First-principles data

RPBE//rev-vdW-DF2 predicts that the elementary step HCO* → CH* + O* on O-covered Mo(110) with 10.7 preadsorbed O atoms per nm² (1.12 nm² cell) (remark: not checked against measurements; the layer has a lower arrangement that the search missed) has a reaction energy with each species adsorbed separately of -1.29 eV. RPBE//rev-vdW-DF2 gives the dissociation of adsorbed BF₂ into adsorbed BF and F on W(110) an activation barrier relative to the adsorbed reactant of 0.39 eV. r2SCAN on r2SCAN+rVV10 geometries predicts that a surface O atom (bonded to Si, and to Hf of the adsorbate; 0.1 Å above the adsorbate-free surface's top heavy atom) beside the adsorbed product of the step O-Hf(MeCp)2(OMe)* + H2O → O-Hf(MeCp)2(OH)* + MeOH (earlier: Hf(MeCp)2Me(OMe) binds at O-H and loses Me as CH4) on OH-terminated α-cristobalite SiO₂(101) bearing 4.9 single Si–OH groups per square nanometer (coverage 0.61 per nm²) (remark: the product may have lower forms) has a Bader effective charge of oxygen in the ground state of -1.46 e and a Bader charge on O in the core-hole state, including the charge of the hole of -0.84 e. transition-state theory on r2SCAN+rVV10 (no better than guessing on published processes) predicts that the initial uptake of HfCl4 after the inhibitor pivalic acid (100 Pa; a full layer wherever it stays) on clean Cu(111) vs. amorphous SiO₂ with 4.1 OH/nm² (precursor at 10 Pa) (remark: this method missed its lab check on sticking probabilities; first steps on ideal surfaces, not a film's selectivity; one patch of a glass that a learned potential made; the limits are for a further step that takes 1 s or no time; the slab has a lower form; this approach missed its lab check on selectivity; uptake on Cu(111) is rough; uptake on SiO2 may be too low) has a minimum log10 ratio of the uptake rate on Cu(111) to that on SiO₂ at 150 °C of -12.0, a minimum log10 ratio of the uptake rate on Cu(111) to that on SiO₂ at 250 °C of -10.2, an upper bound of log_10(r_Cu(111)/r_SiO₂), r = uptake rate, at 150 °C of -6.4 and an upper bound of log_10(r_Cu(111)/r_SiO₂), r = uptake rate, at 250 °C of -5.4. HSE06 gives the Hg_Hf defect in baddeleyite-type HfO₂ (in its lowest form at each charge) (remark: not checked against measurements) a shift of the defect formation energy on -1.5% hydrostatic volume change, q = -2, Fermi level pinned at the valence band maximum of 210 meV, a shift of the defect formation energy on +1.5% hydrostatic volume change, q = -2, Fermi level pinned at the valence band maximum of -199 meV, a strain-induced shift in formation energy under -2% in-plane biaxial strain on (001), q = -2, EF = E_VBM of 529 meV, a strain-induced shift in formation energy under +2% in-plane biaxial strain on (001), q = -2, EF = E_VBM of -473 meV, a strain-induced shift in formation energy for charge state q = -2 with EF at the valence band maximum, uniaxial stress along [100], ε = -1% of 124 meV and a strain-induced shift in formation energy for charge state q = -2 with EF at the valence band maximum, uniaxial stress along [100], ε = +1% of -131 meV. HSE06 gives the O_Ge defect in Ge (neutral, O relaxed off the site) (remark: from a small supercell, whose images affect the defect strongly; rough, as it relaxed to another structure than r2SCAN's; that move may be an artifact of one k-point; rough, as its distortion may be an artifact of one k-point) a shortest O–Ge distance among the neighbors of O and of its initial site of 2.00 Å, an interatomic distance from O to each of its 2nd to 3rd nearest Ge among the neighbours of O and of its original site of 2.08 Å and an O–Ge distance (4th nearest Ge among the neighbors of O and of its original site) of 3.04 Å. PBE0-D3(BJ) on r2SCAN+rVV10 geometries gives the reaction Si-H + HF → Si-F + H2 of one molecule with one Si-H bond in amorphous hydrogenated silicon with 10 at.% hydrogen content (simulated as H₁₂Si₁₀₈) (at one 1.5 Å bond picked for a low product, with the attacked Si bonded to 1 H and 3 Si, and the leaving H to 1 Si) (remark: barely checked against measurements; a learned potential made the glass; probably about 0.2 eV too low, to judge by coupled cluster on molecules) an activation energy relative to the molecule's lowest-energy state next to the bond of 1.60 eV. r2SCAN+rVV10 predicts that atomic F adsorbed on GaN(0001), with H on three in four of the top Ga atoms (coverage 0.95 per nm²) (remark: not checked against measurements; a self-trapped state could be lower; the gap nearly closes, so it's sensitive to the cell and method; the slab has an unscreened polarization field; at best metastable, as a reacted form is lower in r2SCAN+rVV10) has an adsorbate binding energy Eb (more negative = stronger binding) of -3.03 eV and an adsorption energy referenced to half a gas-phase F₂ molecule of -2.17 eV. transition-state theory on HSE06-D3(BJ)//r2SCAN+rVV10 gives the reaction Si-H* + MoO2Cl2 → Si-Cl* + MoHO2Cl on Si(110) covered by a monolayer of hydrogen (one atom bound to each uppermost Si) (1.25 nm² cell, gas at 10 Pa) (remark: r2SCAN+rVV10 missed its lab check on sticking probabilities; with estimated vibrations) a base-10 logarithm of the per-site net rate in s⁻¹ at 150 °C, assuming no competing reactions of -10.4, a base-10 logarithm of the per-site net rate in s⁻¹ at 250 °C, assuming no competing reactions of -8.5, a base-10 logarithm of the per-site net rate in s⁻¹ at 350 °C, assuming no competing reactions of -7.2 and a base-10 logarithm of the per-site net rate in s⁻¹ at 450 °C, assuming no competing reactions of -6.2. ωB97M-V//ωB97X-D3(BJ) predicts that the gas-phase dissociation CF2=C=CF2⁻ → C3F3 + F⁻ (parent molecule: tetrafluoroallene) (remark: not checked against measurements) has an energy change on dissociation at 0 K of 2.38 eV. rev-vdW-DF2 gives Al(CH3CH(CH2)CH3)(N(CH3)2) adsorbed on Al-terminated Al3Ta(110) a sum of net atomic Bader charges over the adsorbate of -0.28 e, an adsorption-induced work function shift Δφ for a surface area of 1.4 nm² per adsorbate of -0.46 eV and a harmonic ν_max of the adsorbate of 2999 1/cm. HSE06 gives a Si dangling bond (backed by three O) with added F near the interface of SiO2 on Si(001) (model 3) (3.6 Å into the amorphous SiO2 from interface 2) (remark: one site in one model) a net spin magnetic moment in charge state 0 of 0.00 Bohr magnetons, a shortest bond length of the F atom, to Si, charge state 0 of 1.576 Å and an IAO-based partial atomic charge on F at total charge 0 of -0.55 e.